PSbSn (space group #8) | r2SCAN+rVV10 | absorption cross section per unit volume of a small sphere in water from 400 to 700 nm 11 μm²/μm³ | absorption cross section per unit volume of a small sphere in water from 700 to 1350 nm 2.9 μm²/μm³
NiTiZr (space group #129) | r2SCAN meta-GGA | product of resistivity and electron mean free path along the least favourable axis 26.1 ×10⁻¹⁶ Ω m²
K2MgNp3O12 (space group C2/m) | HSE06 hybrid DFT | computed band gap 2.84 eV
BaIn2Sn2Sr (space group #194) | r2SCAN meta-GGA | bare plasma frequency ω_pl 2.14 eV | root-mean-square Fermi velocity 4.49 ×10⁵ m/s | product of resistivity and mean free path 51.3 ×10⁻¹⁶ Ω m² | smallest principal plasma frequency 1.76 eV | largest principal value of ω_p 2.76 eV | ρ × λ (best axis) 32.7 ×10⁻¹⁶ Ω m²
Ba3CaPd (space group #221) | r2SCAN meta-GGA | elastic stiffness constant C11 30.8 GPa | elastic stiffness constant C12 10.0 GPa | elastic stiffness constant C44 9.4 GPa
C2Zr3 (space group #70) | r2SCAN meta-GGA | product of resistivity and electron mean free path along the least favourable axis 41.4 ×10⁻¹⁶ Ω m²
AlCInSc2 (space group #123) | r2SCAN meta-GGA | mean Sc Bader volume 11.3 Å^3 | mean In Bader volume 33.0 Å^3 | mean Al Bader volume 10.5 Å^3 | mean C Bader volume 19.0 Å^3
RbAuInCl6 (space group C2) | r2SCAN+rVV10 | hole effective mass along the b axis 14 m_0 | effective mass of holes at 2° to the bc-plane normal 29 m_0